Si on Pd's site in amorphous Pd80Si20, mean over sites by DFT (r2SCAN) (remark: not checked against measurements; a learned potential made the glass; some hops differ from the host atom's; only 2 sites gave a value; sites were chosen for an easy hop of the host's atom) → binding energy to a neighbouring Pd vacancy (positive if they attract) 0.47 eV